Zr2TiN3 (Immm), dilute F solute
functional: r²SCAN
enthalpy of solution of F substituting for N: -3.28 eV
heat of solution of fluorine on the nitrogen sublattice at the solubility limit: 1.53 eV
F_N defect relaxation volume ΔV_rel: 4.1 Å^3